Computed values

Zr segregated at the Σ3 (111)[1$\bar{1}$0] symmetric tilt grain boundary in fcc Cu, one solute per 0.66 nm² of boundary area by r²SCAN (remark: this method missed its lab check) => lowest segregation energy, referenced to a substitutional site in bulk Cu (negative values favour segregation) 0.05 eV